DFT results

With RPBE, we obtain for Mo substituting for Al at the Σ5 (310)[001] symmetric tilt grain boundary in L12 Al3Sc (0.95 solute atoms per nm²) (remark: not checked against measurements) an energy of segregation from the same kind of site in bulk Al3Sc to the most stable site (negative if bound) of -1.38 eV.